Computed values

| formula | symmetry | functional | lowest optical phonon at the zone centre (negative if imaginary) [cm⁻¹] |
|---|---|---|---|
| InGa3P3Sb | P3m1 | SOGGA | 40.54 |